Calculated properties

crystal, space group, system, method, remark, result
the gas-phase insertion Si(CH3)3(N(CH3)2) + SiH2 → CH3N(CH3)Si(CH3)2SiH2CH3, -, -, transition-state theory with Eckart tunneling on r²SCAN-D4//ωB97X-D3(BJ), the same calculation in ωB97M-V missed its lab check on rates; may be far slower at low pressure, "log10 of the rate constant in cm³ molecule⁻¹ s⁻¹ (100 °C, high-pressure limit) -15.6; log10 of the rate constant in cm³ molecule⁻¹ s⁻¹ (200 °C, high-pressure limit) -15.5; log10 of the rate constant in cm³ molecule⁻¹ s⁻¹ (300 °C, high-pressure limit) -15.4; log10 of the rate constant in cm³ molecule⁻¹ s⁻¹ (400 °C, high-pressure limit) -15.3"
the gas-phase reaction GaCl2(SH) → GaCl2 + SH, -, -, a collision-limit estimate on r²SCAN-D4//PBE0-D3(BJ), not checked against measurements, log10 of an upper bound on the high-pressure rate constant in s⁻¹ (200 °C) -18.3; log10 of an upper bound on the high-pressure rate constant in s⁻¹ (300 °C) -12.1; log10 of an upper bound on the high-pressure rate constant in s⁻¹ (400 °C) -7.7
WSi2, I4/mmm, "Fe on W's site at the stacking fault on (110), with a shift of 1/4[1-11]", PBEsol on r²SCAN geometries, not checked against measurements; this method finds another magnetic state, "segregation energy (on the site nearest the fault plane, negative if bound) 0.084 eV; segregation energy (on the lowest site near the fault, negative if bound) -0.090 eV"
amorphous Ga-Zn-O with Ga:Zn = 1:2, -, "Zn atom (neighbours O at 1.96, 1.99, 1.99 and 2.00 Å; nearest metal Zn at 2.72 Å; 4.19 Å from the defect) at an O vacancy holding one H (charge 0; as H on metal; the missing O was bonded to 1 Ga and 3 Zn; nearest metals Zn at 1.7 Å, Zn at 1.9 Å, Zn at 2.3 Å, Ga at 2.7 Å and Zn at 3.3 Å)", HSE06 on r²SCAN geometries, a learned potential made the glass; this form is never the stable one in HSE06, net s spin on the atom (in its PAW sphere) 0.005 electrons; net p spin on the atom (in its PAW sphere) 0.004 electrons; net d spin on the atom (in its PAW sphere) 0.001 electrons
gas-phase reaction ZnMe(vinyl) → ZnHMe + C2H2, -, -, CCSD(T)//PBE0-D3(BJ), not checked against measurements, activation enthalpy at 298 K (one step) 237.7 kJ/mol
clean Si₀.₅Ge₀.₅(100) p(2x2) slab with tilted dimers, -, "one impact of a neutral 25 eV Ar atom, incident along the normal, aimed at a point 0.1 Å from the middle of the widest gap between the top atoms, on a line that passes 0.51 Å from Ge 2.9 Å below the top and 1.52 Å from Ge 4.3 Å below the top, slab at 0 K, depths below the host's highest atom, negative above it", r²SCAN molecular dynamics, "one trajectory, not a mean", depth of the projectile (at 1.2 fs) -2.12 Å; depth of the projectile (at 7.1 fs) -1.47 Å; depth of the projectile (at 13 fs) -0.82 Å; depth of the projectile (at 19 fs) -0.17 Å; depth of the projectile (at 25.2 fs) 0.47 Å; depth of the projectile (at 32.2 fs) 1.11 Å
diamond cubic Si, "Fd3̄m, cubic", "Cl_Si, charge +2, spin 1/2, about C2v symmetry, nucleus: Si with 4 Si at 2.35 to 2.36 Å, 5.68 Å from the atom with the most spin, mean of 2 alike", r²SCAN on HSE06 geometries, the isotropic part lacks core polarization, isotropic ²⁹Si hyperfine coupling a -12.0 MHz; axial ²⁹Si hyperfine coupling b (A∥ = a + 2b) -0.61 MHz
bare (101) surface of anatase TiO₂, -, "Mo atom (in MoO2; bonded to 2 O, and to 2 O of the surface) of the adsorbed product of the step MoO2Cl* → MoO2* + Cl* (earlier: MoO2Cl2 dissociates at its bond to Cl), adsorption density 0.86 nm⁻²", r²SCAN on r²SCAN+rVV10 geometries, the product may have lower forms, "Bader charge of Mo (ground state) 2.67 e; Bader charge of Mo (with the core hole, counting its charge) 2.41 e; adsorbate's gain of Bader electrons with the core hole (which overstates the charge transfer) 0.71"
gas-phase reaction Zr(NEtMe)4 → Zr(NEtMe)3 + NEtMe, -, -, r²SCAN-D4//PBE0-D3(BJ), not checked against measurements, bond dissociation enthalpy at 298 K 342.8 kJ/mol
neutral Si atom interacting with a neutral Pb atom in vacuum, -, "lowest potential curve found, separated-atom asymptote set to zero", scalar-relativistic CCSD(T), not checked against measurements, interaction energy (0.5 Å apart) 1692.1 eV; interaction energy (0.7 Å apart) 581.4 eV; interaction energy (0.8 Å apart) 358.1 eV; interaction energy (0.9 Å apart) 221.4 eV
MgO, Fm-3m, interstitial Mn, r²SCAN with HSE06 band edges, a lower state may be missing, zero phonon line (electron capture at charge +2) 3.35 eV; relaxation energy (electron capture at charge +2) 1.69 eV; mean phonon energy (electron capture at charge +2) 60 meV; lower bound on the Huang Rhys factor (electron capture at charge +2) 27.9; classical barrier to nonradiative capture (electron capture at charge +2) 0.41 eV; emission width at 300 K (electron capture at charge +2) 0.83 eV
Ir(111)-(2×2) with 0.25 ML of O in fcc sites, -, "W atom (bonded to 5 Cl, and to O of the surface) of intact adsorbed WCl5, adsorption density 0.98 nm⁻²", RPBE ΔSCF on r²SCAN+rVV10 geometries, not checked against measurements; a bond of the surface opens; less sure for a transition metal in a compound, "core-level W 4f7/2 binding-energy shift (relative to W bonded to 6 F in gaseous WF6, after adding the adsorbate-free surface's work function) -6.62 eV"